Within G₀W₀@PBEsol, ScCrMn [Amm2] (start: PBEsol) is found to have an inelastic lifetime τ of 2 eV electrons from PBEsol-based G0W0 of 4.7 fs, an electron inelastic mean free path at 2 eV (G0W0 on top of PBEsol) of 0.6 nm, a τh at 2 eV (G₀W₀, PBEsol starting point) of 2.8 fs, a hole λ_inel (2 eV, G₀W₀ on PBEsol) of 0.3 nm and an electron inelastic mean free path at 5 eV (G0W0 on top of PBEsol) of 0.3 nm.
Mn3Ir [P6_3/mmc] was studied in G₀W₀@PBEsol, where its inelastic lifetime τ of 2 eV electrons from PBEsol-based G0W0 equals 2.5 fs, its electron inelastic mean free path at 2 eV (G0W0 on top of PBEsol) equals 0.5 nm, its electron inelastic mean free path at 5 eV (G0W0 on top of PBEsol) equals 0.8 nm, its τh at 2 eV (G₀W₀, PBEsol starting point) equals 3.4 fs, its hole λ_inel (2 eV, G₀W₀ on PBEsol) equals 0.6 nm and its λ_maj/λ_min for 2 eV electrons (G0W0/PBEsol) equals 3.4.
Within G₀W₀@PBEsol, MgZr4N5 [I4/m] (start: PBEsol) is found to have an inelastic lifetime τ of 2 eV electrons from PBEsol-based G0W0 of 7.3 fs, an electron inelastic mean free path at 2 eV (G0W0 on top of PBEsol) of 4.4 nm, a τh at 2 eV (G₀W₀, PBEsol starting point) of 9.4 fs, a hole λ_inel (2 eV, G₀W₀ on PBEsol) of 6.23 nm and an electron inelastic mean free path at 5 eV (G0W0 on top of PBEsol) of 1.2 nm.
Within G₀W₀@PBEsol, Mg2Pd3Au [Cmmm] (start: PBEsol) is found to have an inelastic lifetime τ of 2 eV electrons from PBEsol-based G0W0 of 10.9 fs, an electron inelastic mean free path at 2 eV (G0W0 on top of PBEsol) of 11.5 nm, a τh at 2 eV (G₀W₀, PBEsol starting point) of 9.3 fs, a hole λ_inel (2 eV, G₀W₀ on PBEsol) of 1.7 nm and an electron inelastic mean free path at 5 eV (G0W0 on top of PBEsol) of 2.2 nm.
Within G₀W₀@PBEsol, MnPtSb [F-43m] is found to have an inelastic lifetime τ of 2 eV electrons from PBEsol-based G0W0 of 6.3 fs, an electron inelastic mean free path at 2 eV (G0W0 on top of PBEsol) of 2.1 nm, an electron inelastic mean free path at 5 eV (G0W0 on top of PBEsol) of 0.8 nm, a τh at 2 eV (G₀W₀, PBEsol starting point) of 6.6 fs, a hole λ_inel (2 eV, G₀W₀ on PBEsol) of 1.7 nm and a λ_maj/λ_min for 2 eV electrons (G0W0/PBEsol) of 4.6.
Within G₀W₀@PBEsol, Sc3Ir2 [P-3m1] (start: PBEsol) is found to have an inelastic lifetime τ of 2 eV electrons from PBEsol-based G0W0 of 6.8 fs, an electron inelastic mean free path at 2 eV (G0W0 on top of PBEsol) of 1.4 nm, a τh at 2 eV (G₀W₀, PBEsol starting point) of 6.3 fs, a hole λ_inel (2 eV, G₀W₀ on PBEsol) of 0.9 nm and an electron inelastic mean free path at 5 eV (G0W0 on top of PBEsol) of 0.4 nm.
Mg3TaIr4 [P4/mmm] (start: PBEsol) was studied in G₀W₀@PBEsol, where its inelastic lifetime τ of 2 eV electrons from PBEsol-based G0W0 equals 13.7 fs, its electron inelastic mean free path at 2 eV (G0W0 on top of PBEsol) equals 5.9 nm, its τh at 2 eV (G₀W₀, PBEsol starting point) equals 9.6 fs, its hole λ_inel (2 eV, G₀W₀ on PBEsol) equals 2.7 nm and its electron inelastic mean free path at 5 eV (G0W0 on top of PBEsol) equals 1.8 nm.
Within G₀W₀@PBEsol, Mn3Fe [Pmmm] is found to have an inelastic lifetime τ of 2 eV electrons from PBEsol-based G0W0 of 2.5 fs, an electron inelastic mean free path at 2 eV (G0W0 on top of PBEsol) of 0.6 nm, an electron inelastic mean free path at 5 eV (G0W0 on top of PBEsol) of 0.9 nm, a τh at 2 eV (G₀W₀, PBEsol starting point) of 2.7 fs, a hole λ_inel (2 eV, G₀W₀ on PBEsol) of 0.5 nm and a λ_maj/λ_min for 2 eV electrons (G0W0/PBEsol) of 3.2.